First-principles data

At the DFT-r2SCAN level, zinc replacing titanium in TiSi2 (Fddd, No. 70) (element-rich limits at μi = μi(pure element) or where a vacancy formation energy reaches zero, other compounds neglected) (remark: not checked against measurements) shows a solution energy (Ti-rich, Zn from bulk Zn) of 3.73 eV and a solution energy (Si-rich, Zn from bulk Zn) of 2.14 eV.

At the PBE0-D3(BJ)//ωB97X-D3(BJ) level, the bimolecular gas-phase exchange RuF5 + SiH2Cl2 → RuHF4 + SiHCl2F (remark: not checked against measurements) shows a reaction enthalpy at 298 K of -223.7 kJ/mol.

At the DFT-r2SCAN level, slip by 1/6[11-2] on the (111) plane in BAs (F-43m, No. 216) (slip between the narrowly spaced planes (glide set), 10×10²⁰ conduction electrons per cubic centimetre) (remark: not checked against measurements) shows a unstable stacking fault energy (relaxed only along the normal) of 2441 mJ/m², a fraction of the slip at the energy's maximum (relaxed only along the normal) of 0.5, a greatest restoring stress (relaxed only along the normal) of 43.03 GPa and a fault energy after the whole slip (relaxed only along the normal) of 74.7 mJ/m².

At the harmonic transition-state theory on RPBE//rev-vdW-DF2 level, CH3CH2CH3* → CH3CH2CH2* + H* on the Si-terminated NiSi2(111) surface (remark: the reactant is unbound in this method, so this means little) shows a log10 of the forward rate constant in s⁻¹ (200 °C) of -5.2, a log10 of the forward rate constant in s⁻¹ (300 °C) of -2.2 and a log10 of the forward rate constant in s⁻¹ (400 °C) of -0.1.

According to rev-vdW-DF2, one Ir dopant at a first-layer W lattice site of the W(110) slab (remark: this method missed its lab check on pure metals) has a substitution energy (Ir taken from solid Ir, W returned to solid W) of -0.57 eV and a segregation energy (from the like site 4.4 Å deep, negative if this site is favored) of -1.26 eV.

According to r²SCAN with a full core hole, an O atom (neighbours In at 2.11 Å (which has 6 O), In at 2.21 Å (6 O), In at 2.37 Å (6 O), In at 2.38 Å (5 O)) in non-crystalline In–Ga–Zn oxide with [In]:[Ga]:[Zn] = 5:1:3 (no defects, quench #2, broadening = 1 eV, energy calibrated to expt. ZnO peak) (remark: not checked against measurements; a learned potential made the glass) has a peak cross-section of the O K-edge absorption (1st of 2 peaks) of 1.21 Mb and a peak cross-section of the O K-edge absorption (2nd of 2 peaks) of 0.85 Mb.

At the scalar-relativistic PBE0 level, a free pair of neutral ruthenium and mercury atoms (lowest state found, E(AB) − E(A) − E(B)) (remark: not checked against measurements) shows an interaction energy (0.9 Å apart) of 445.6 eV, an interaction energy (1 Å apart) of 276.9 eV, an interaction energy (1.1 Å apart) of 177.1 eV, an interaction energy (1.2 Å apart) of 115.8 eV, an interaction energy (1.3 Å apart) of 76.45 eV and an interaction energy (1.4 Å apart) of 50.81 eV.

At the HSE06 on r²SCAN geometries level, an O atom (bonded to 4 Zn; 2.74 Å from the defect) at an O vacancy holding two H (charge +2; as one H on metal and a hydroxyl; the missing O was bonded to 2 In and 1 Ga; nearest metals Ga at 1.8 Å, In at 2.4 Å, Zn at 2.9 Å, In at 3.0 Å and In at 3.7 Å) in InGaZnO4 (amorphous, quench rate = 270 K/ps) (remark: such values missed their lab check; a learned potential made the glass) shows a quadrupole coupling C_Q of ¹⁷O of -1.91 MHz.

At the r²SCAN+rVV10 level, a slab model of the monoclinic ZrO2 (100) surface (P21/c, free-standing, 6 cation layers) (3 H2O adsorbed on each surface per 28 Å² cell) (remark: not checked against measurements; some molecules are loosely bound and turn easily; sensitive to the arrangement of H) shows a magnitude of the difference between its faces' vacuum levels of 0.02 eV and a change in ionisation energy from the bare film (from the bulk band edge, mean of both faces) of -1.24 eV.

According to PBE0-D3(BJ)/SMD//B3LYP-D4 with no outer waters, the aqueous conversion of [Bi(OH)(H2O)5]²⁺ (pentagonal pyramidal, singlet) to [Bi(OH)(H2O)4]²⁺ (square pyramidal, singlet) (liquid water as the balancing species) (remark: not checked against measurements) has a standard Gibbs energy change at 25 °C of 2.1 kJ/mol.

At the HSE06//r²SCAN+rVV10 level, F-substituted α-quartz SiO2(0001) (3.5 O nm⁻² removed from the clean siloxane surface, 2 F added per O removed) (1.44 nm² supercell) (remark: a rebuilt layer, which a real surface needn't reach) shows a highest occupied level of the slab's upper half (relative to vacuum) of -10.37 eV and a lowest unoccupied level of the slab's upper half (relative to vacuum) of -1.96 eV.

According to r²SCAN + defect scattering theory, platinum replacing silicon in WSi2 (I4/mmm, No. 139) (remark: not checked against measurements; only the initial slope, as a whole at.% may add far less; may not be converged with the cell's size) has a residual resistivity in the dilute limit (averaged over directions) of 164 μΩ cm per at.%, a residual resistivity in the dilute limit (along a) of 192 μΩ cm per at.% and a residual resistivity in the dilute limit (along c) of 109 μΩ cm per at.%.

At the r²SCAN+rVV10 level, one titanium atom on a suspended hexagonal BN single layer with one boron monovacancy (at the top of the penetration barrier) shows a distance from the sheet's mid-plane of 0.35 Å, a Bader charge of Ti of 1.68 e, a Hirshfeld moment of Ti of 0.87 μB, a net spin moment of 1 μB, a shortest Ti-N distance of 1.83 Å and a deformation energy of the sheet of 1.18 eV.

According to harmonic transition-state theory on r²SCAN+rVV10//rev-vdW-DF2, Ta(NH2)F3* dissociation to Ta(NH2)F2* + F* over ε-TaN(10-11) with N termination (remark: the same calculation in rev-vdW-DF2 missed its lab check on barriers) has a log10 of the forward rate constant in s⁻¹ (200 °C) of 5.2, a log10 of the forward rate constant in s⁻¹ (300 °C) of 6.7, a log10 of the forward rate constant in s⁻¹ (400 °C) of 7.7 and a log10 of the backward rate constant in s⁻¹ (300 °C, per site at unit coverages) of 1.5.

According to PBE0-D3(BJ)//ωB97X-D3(BJ), the gas-phase dissociation ZnHCl → ZnCl + H (remark: not checked against measurements) has a bond dissociation energy at 0 K of 3.24 eV.

According to rev-vdW-DF2 on r²SCAN+rVV10 geometries, one V atom on unsupported monolayer 1H-MoS2 with a 21.8° tilt boundary of pentagon-heptagon pairs, S-S bonded (remark: not checked against measurements; a trap on the path costs more to leave; leaving the opening costs more; this method shows no barrier at that structure) has a barrier to pass through the sheet from where it lands of -0.05 eV.

At the DFT-HSE06 level, interstitial C in zinc-blende SiGe (F-43m) (an ordered alloy, charge -1, spin 1/2, about Cs symmetry) shows a net spin on all the C atoms of 0.02 electrons, a net spin on all the Ge atoms of 0.69 electrons and a net spin on all the Si atoms of 0.29 electrons.

At the r²SCAN+rVV10 level, wurtzite Al0.67Sc0.33N with Be on 12.5% of the cation sites and compensating vacancies on 4.17% of the N sites (fully relaxed, single Al26Sc16Be6N46 SQS, single domain) shows a clamped-ion piezoelectric constant e33 of -0.36 C/m², an internal-strain part of the piezoelectric constant e33 of 3.16 C/m² and a clamped-ion elastic constant C33 of 344 GPa.

At the PBEsol (partly with r²SCAN force constants) + T-matrix and Boltzmann transport level, antimony replacing boron in cubic BP (charge q = 0, n_def = 1×10²⁰ cm⁻³) (remark: the same calculation in r2SCAN missed its lab check; rough, as its electronic state depends on the k-points) shows a mean phonon-defect scattering rate from the force-constant change alone (1.5 THz) of 0.29 ns⁻¹, a mean phonon-defect scattering rate from the force-constant change alone (2 THz) of 1.1 ns⁻¹, a mean phonon-defect scattering rate from the force-constant change alone (3 THz) of 23 ns⁻¹, a mean phonon-defect scattering rate from the force-constant change alone (4 THz) of 130 ns⁻¹, a mean phonon-defect scattering rate from the force-constant change alone (6 THz) of 73 ns⁻¹ and a mean phonon-defect scattering rate from the force-constant change alone (8 THz) of 110 ns⁻¹.

At the r²SCAN+rVV10 level, the removal of one surface atom as SiCl(g) on Si(100)-(2×1), with one H on each dimer atom, after replacing 3.4 H per nm² by Cl (1.18 nm² cell) (remark: not checked against measurements; an upper bound) shows a removal energy (at the easiest site found, with any ligands taken from the surface) of 6.30 eV.

According to harmonic transition-state theory on r²SCAN+rVV10//rev-vdW-DF2, the bond scission of adsorbed CH3C(CH)O that gives CH3C(C)O* and H* on molybdenum (321) (remark: the same calculation in rev-vdW-DF2 missed its lab check on barriers) has a log10 of the forward rate constant in s⁻¹ (200 °C) of 10.9, a log10 of the forward rate constant in s⁻¹ (300 °C) of 11.3, a log10 of the forward rate constant in s⁻¹ (400 °C) of 11.5 and a log10 of the backward rate constant in s⁻¹ (300 °C, per site at unit coverages) of 3.1.

According to LAK with a full core hole on r²SCAN geometries, an O atom (neighbours Ga at 1.80 Å (which has 4 O), Ga at 1.82 Å (4 O), Ga at 2.34 Å (4 O); 3.01 Å from the defect) at an O vacancy (charge 0; the missing O was bonded to 3 Ga; nearest metals Ga at 1.1 Å, Ga at 1.7 Å, Ga at 2.6 Å, Ga at 3.1 Å and Ga at 3.5 Å) in a-Ga2O3 (spectral broadening 1 eV, measured ZnO peak used as the energy calibration standard) (remark: not checked against measurements; a learned potential made the glass) has a peak cross-section of the O K-edge absorption (1st of 3 peaks) of 1.04 Mb, a peak cross-section of the O K-edge absorption (2nd of 3 peaks) of 0.72 Mb and a peak cross-section of the O K-edge absorption (3rd of 3 peaks) of 0.42 Mb.

At the DFT-HSE06 level, an N vacancy with added 2 F near the interface of Al2O3 on GaN(0001) (depth 1.5 Å in the GaN, Ga-polar (0001) face against Al2O3, interface 1) (remark: one site in one model; the defect moves or rebonds away from this site; includes a wider rearrangement of the stack; not checked against measurements) shows a binding energy (positive if bound) relative to 2 separate atoms of interstitial F 5.1 Å into the GaN (Fermi level at the VBM of GaN) of 4.71 eV, a binding energy (positive if bound) relative to 2 separate atoms of interstitial F 5.1 Å into the GaN (Fermi level at mid-gap of GaN) of 7.69 eV and a binding energy (positive if bound) relative to 2 separate atoms of interstitial F 5.1 Å into the GaN (Fermi level at the CBM of GaN) of 4.48 eV.

According to r²SCAN + SOC + Boltzmann transport with a constant relaxation time, SrAu2In2 (Pnma, No. 62) (geometry optimized at the r²SCAN level, axis convention b < a < c) (remark: the same calculation in r2SCAN missed its lab check on Hall coefficients for a constant mean free path) has an ordinary weak-field Hall coefficient at 295 K (negative if electron-like) (field along a) of 1.57 ×10⁻¹⁰ m³/C, an ordinary weak-field Hall coefficient at 295 K (negative if electron-like) (field along b) of 2.35 ×10⁻¹⁰ m³/C, an ordinary weak-field Hall coefficient at 295 K (negative if electron-like) (field along c) of 4.57 ×10⁻¹⁰ m³/C and an ordinary weak-field Hall coefficient at 295 K (negative if electron-like) (averaged over directions) of 2.83 ×10⁻¹⁰ m³/C.